First-principles data

We ran LAK with a full core hole on r2SCAN geometries on an O atom (neighbours Ga at 1.84 Å (which has 4 O), Zn at 1.90 Å (4 O), Zn at 1.91 Å (4 O); 3.25 Å from the defect) at an O vacancy (charge 0; the missing O was bonded to 2 In and 1 Ga; nearest metals In at 1.3 Å, In at 1.8 Å, Ga at 2.9 Å, Zn at 3.3 Å and Zn at 3.5 Å) in amorphous In-Ga-Zn oxide (In:Ga:Zn = 1:3:2) (remark: such values missed their lab check; a learned potential made the glass) and found that its E_onset(with defect) − E_onset(without defect) for the same atom's O K-edge absorption is -0.31 eV and its defect-induced shift of the same atom's O K-edge absorption centroid is 0.11 eV.
When an O atom (neighbours In at 2.08 Å (which has 5 O), In at 2.12 Å (3 O), In at 2.15 Å (6 O); 2.79 Å from the defect) at an O vacancy (charge 0; the missing O was bonded to 3 In; nearest metals In at 1.8 Å, In at 2.0 Å, In at 2.6 Å, In at 3.5 Å and In at 3.8 Å) in In2O3 (amorphous) is calculated with r2SCAN with a full core hole (remark: such values missed their lab check; a learned potential made the glass; the structure isn't a minimum in HSE06), the E_onset(with defect) − E_onset(without defect) for the same atom's O K-edge absorption is -0.38 eV and the defect-induced shift of the same atom's O K-edge absorption centroid is 0.14 eV.
When an O atom (of a hydroxyl; neighbours In at 2.16 Å (which has 5 O), In at 2.29 Å (6 O), In at 2.46 Å (6 O); H at 0.972 Å; 0.97 Å from the defect) at interstitial H (charge +1; as a hydroxyl; nearest metals In at 2.7 Å, In at 2.7 Å, In at 2.7 Å, In at 3.2 Å and In at 3.2 Å) in amorphous In-Ga-Zn oxide (In:Ga:Zn = 10:1:1) is calculated with r2SCAN with half a core hole (remark: such values missed their lab check; a learned potential made the glass; the structure isn't a minimum in HSE06), the E_onset(with defect) − E_onset(without defect) for the same atom's O K-edge absorption is 2.59 eV and the defect-induced shift of the same atom's O K-edge absorption centroid is 1.28 eV.
When an O atom (of a hydroxyl; neighbours Ga at 1.93 Å (which has 4 O), In at 2.33 Å (6 O), In at 2.60 Å (6 O); H at 0.973 Å; 0.97 Å from the defect) at interstitial H (charge +1; as a hydroxyl; nearest metals Ga at 2.4 Å, Zn at 2.7 Å, In at 2.7 Å, Ga at 2.8 Å and In at 3.2 Å) in amorphous 3:2:1 indium-gallium-zinc oxide is calculated with r2SCAN with half a core hole (remark: such values missed their lab check; a learned potential made the glass), the E_onset(with defect) − E_onset(without defect) for the same atom's O K-edge absorption is 2.22 eV and the defect-induced shift of the same atom's O K-edge absorption centroid is 1.22 eV.
When an O atom (neighbours Ga at 1.86 Å (which has 4 O), Zn at 2.02 Å (3 O), Zn at 2.03 Å (5 O), Zn at 2.15 Å (4 O); 2.67 Å from the defect) at an O vacancy (charge 0; the missing O was bonded to 1 Ga and 3 Zn; nearest metals Zn at 1.5 Å, Ga at 1.7 Å, Zn at 2.2 Å, Zn at 2.2 Å and Zn at 3.3 Å) in amorphous Ga-Zn-O with Ga:Zn = 1:2 is calculated with r2SCAN with a full core hole (remark: such values missed their lab check; a learned potential made the glass), the E_onset(with defect) − E_onset(without defect) for the same atom's O K-edge absorption is -0.63 eV and the defect-induced shift of the same atom's O K-edge absorption centroid is -0.11 eV.
When an O atom (neighbours Ga at 1.82 Å (which has 5 O), Ga at 1.86 Å (5 O), In at 2.07 Å (5 O); 3.01 Å from the defect) at an O vacancy (charge 0; the missing O was bonded to 1 In and 2 Ga; nearest metals Ga at 1.6 Å, Ga at 1.6 Å, In at 2.3 Å, Ga at 3.5 Å and Ga at 3.8 Å) in amorphous 2:3:1 indium-gallium-zinc oxide is calculated with LAK with a full core hole on r2SCAN geometries (remark: such values missed their lab check; a learned potential made the glass), the E_onset(with defect) − E_onset(without defect) for the same atom's O K-edge absorption is -0.80 eV and the defect-induced shift of the same atom's O K-edge absorption centroid is -0.05 eV.